thermal ALD of Ti5Si3 on Si/Ti-terminated Ti5Si3(0001) from TiCpCl3, then SiH3CH3 (doses: 10 Pa for 2 s then 100 Pa for 10 s, with 5 s purges) was studied in a mean-field microkinetic model on r²SCAN+rVV10//rev-vdW-DF2 (worse than guessing on published processes) (remark: this model missed its lab check; the model has no sink for the precursor's carbon, so any that stays limits growth; no growth of Ti5Si3; that may be false, as this functional puts deposition too far uphill), where its net number of Si atoms deposited per unit area per cycle at 100 °C equals 0.00 atoms/nm², its net number of Ti atoms deposited per unit area per cycle at 100 °C equals 0.00 atoms/nm², its net number of Si atoms deposited per unit area per cycle at 200 °C equals 0.00 atoms/nm² and its net number of Ti atoms deposited per unit area per cycle at 200 °C equals 0.00 atoms/nm².